Formula, Symmetry, System, Theory, Remark, Result
hexagonal Mg3La3Ir2Au, "P-62m, no. 189", -, SOGGA, doubtful: it includes the strain energy of another functional's geometry, formation energy from the elements -0.54 eV atom⁻¹
orthorhombic PtCo4Ni3, "Pmm2, no. 25", -, DFT-r2SCAN, -, magnetic moment per atom 1.26 μB per atom
orthorhombic Ca3Pt2Rh2Ge4, "Immm, no. 71", "neutral Ca monovacancy (V_Ca) (12-fold site), pure-element reservoirs, 33-atom supercell", DFT-PBEsol, -, defect formation enthalpy ΔH_f 3.43 eV
orthorhombic Ba3Ti2SnO9, "Cmm2, no. 35", "neutral Sn on the Ti site (Sn_Ti), 30-atom supercell", HSE12s, -, calculated widest DOS gap near the Fermi level E_F 4.773 eV; calculated energy gap between occupied and unoccupied states 4.773 eV
tetragonal MgBeSnPbAs4, "I-4, no. 82", -, DFT-r2SCAN, doubtful, CBM effective mass 0.06 m0
tetragonal Mg5Cu4Zn(101) surface, "P4/mmm, no. 123", 9.2 Å slab, DFT-HSE06, doubtful: it includes the strain energy of another functional's geometry, E_surf 1.12 J/m^2
trigonal Mg2Pd4In3, "P-3m1, no. 164", -, vdW-DF2, doubtful: it includes the strain energy of another functional's geometry, formation energy from the elements -0.38 eV atom⁻¹
orthorhombic Hf4SeS, "Amm2, no. 38", -, DFT-r2SCAN, -, atomic volume 20.1 Å³ per atom
alpha-KB₃H₈, -, "Zn-for-B substitution (4-fold site), doped with 16.7% zinc", DFT-PBEsol, -, total magnetic moment per cell 1 Bohr magnetons; highest spin moment of any atom 0.187 Bohr magnetons
tetragonal BaPd2Ag4, "I4/mmm, no. 139", -, DFT-PBEsol, without LO-TO splitting, maximum zone-center phonon frequency (no LO-TO splitting) 190 cm-1
tetragonal In2S3, "I41/amd, no. 141", "In-site Ge (Ge_In) (site 1 of 3), 1 out of 16", DFT-HSE06, doubtful: it includes the strain energy of another functional's geometry, substitutional energy 1.92 eV
tetragonal BaPdRhGe2, "I-4m2, no. 119", "Pd-site In (In_Pd), 1 out of 5", HSE12s, -, density of electronic states g(E) within roughly 0.4 eV on either side of the Fermi level 0.497 states/eV per atom
CaLa2Ag6, P6/mmm, "neutral Ag vacancy, 27-atom cell", MS0, -, density of electronic states g(E) within roughly 0.4 eV on either side of the Fermi level 0.645 states/eV per atom
tetragonal Hf3TiC2N2, "P4/mmm, no. 123", "neutral Ti monovacancy (V_Ti), 32-atom supercell", DFT-PBEsol, -, density of electronic states g(E) within roughly 0.4 eV on either side of the Fermi level 0.222 states/eV per atom
InRhO3 perovskite(100) surface, -, 5.4 Å slab, HISS, -, valence band maximum below the vacuum level 6.73 eV
tetragonal Zr3In2Al, "P4/mmm, no. 123", "Al-site Zn (Zn_Al), 1 out of 4", DFT (LDA), -, density of electronic states g(E) within roughly 0.4 eV on either side of the Fermi level 0.710 states/eV per atom